At the harmonic transition-state theory on r2SCAN+rVV10//rev-vdW-DF2 level, the elementary step RuH(PF₂)(PF₃)* + * → RuH(PF₂)* + PF₃* on Ru(0001) (remark: the same calculation in rev-vdW-DF2 missed its lab check on barriers; an earlier saddle may be higher) shows a log10 of the forward rate constant in s⁻¹ (200 °C) of 8.9, a log10 of the forward rate constant in s⁻¹ (300 °C) of 9.6, a log10 of the forward rate constant in s⁻¹ (400 °C) of 10.1 and a log10 of the backward rate constant in s⁻¹ (300 °C, per site at unit coverages) of 7.2.
At the harmonic transition-state theory on optB88-vdW//rev-vdW-DF2 level, the reaction MoO(Cp)* → MoO* + (Cp)* on Mo(321) (remark: the same calculation in rev-vdW-DF2 missed its lab check on barriers) shows a log10 of the forward rate constant in s⁻¹ (200 °C) of 8.3, a log10 of the forward rate constant in s⁻¹ (300 °C) of 9.1, a log10 of the forward rate constant in s⁻¹ (400 °C) of 9.7 and a log10 of the backward rate constant in s⁻¹ (300 °C, per site at unit coverages) of 5.4.